compound; symmetry; case; theory; calculated band gap E_g [eV]
rhombohedral GeC; R3m; fixed SiC cell; DFT-HSE06; 2.72